First-principles data

r²SCAN predicts that a gallium atom occupying a cadmium lattice site in Cd2HgSeTe2 (#36) (dopant: Ga, 25%) has a unit cell dimension a of 13.48 angstrom, a unit-cell edge length b of 7.913 angstrom, a unit-cell parameter c of 7.440 angstrom, a mean dopant-site bond length (CN = 4) of 2.616 angstrom and a ΔV_atom/V_atom of -0.331 %. r²SCAN predicts that a niobium atom occupying a tantalum lattice site (11-fold site) in BRuTa (#51) (substituted fraction x = 1/12) (remark: doubtful: the cells may differ in a second way, such as a distortion that only some of them made, so their differences needn't come from the stated change) has a unit cell dimension a of 10.79 angstrom, a unit-cell edge length b of 3.204 angstrom, a unit-cell parameter c of 6.304 angstrom, a mean dopant-site bond length (CN = 11) of 2.641 angstrom and a ΔV_atom/V_atom of 0.099 %. r²SCAN gives P substituting for Te (5-fold site) in Ba2SnTe3 (P-1) (1 in 18) (remark: doubtful: the cells may differ in a second way, such as a distortion that only some of them made, so their differences needn't come from the stated change) a unit cell dimension a of 6.987 angstrom, a unit-cell edge length b of 8.536 angstrom, a unit-cell parameter c of 9.732 angstrom and a ΔV_atom/V_atom of 0.801 %. r²SCAN gives a lead atom occupying a gallium lattice site in Co5GaNi2 (#38) (substituted fraction x = 1/4) a unit cell dimension a of 4.097 angstrom, a unit-cell edge length b of 4.971 angstrom, a unit-cell parameter c of 8.873 angstrom, a mean dopant-site bond length (CN = 12) of 2.609 angstrom and a ΔV_atom/V_atom of 2.880 %. r²SCAN predicts that BiNiSn6 (#12) has a unit cell dimension a of 13.92 angstrom, a unit-cell edge length b of 9.412 angstrom, a unit-cell parameter c of 9.681 angstrom, a calculated density of 7.030 g cm⁻³, an average nearest-neighbor distance of 2.649 angstrom and a β (conventional cell) of 133.1 deg. r²SCAN predicts that a germanium atom occupying an antimony lattice site in enargite-type Cu3S4Sb (substituted fraction x = 1/4) has a unit cell dimension a of 7.489 angstrom, a unit-cell edge length b of 6.503 angstrom, a unit-cell parameter c of 6.234 angstrom, a mean dopant-site bond length (CN = 4) of 2.261 angstrom and a ΔV_atom/V_atom of -1.942 %. r²SCAN predicts that Ni substituting for Ge in chalcopyrite CdGeP2 (I-42d) (1 in 8) has a unit cell dimension a of 5.721 angstrom, a unit-cell parameter c of 10.84 angstrom, a mean dopant-site bond length (CN = 4) of 2.203 angstrom and a ΔV_atom/V_atom of -1.252 %. r²SCAN predicts that AuCrPd2 (#123) has a unit cell dimension a of 4.005 angstrom and a unit-cell parameter c of 3.850 angstrom.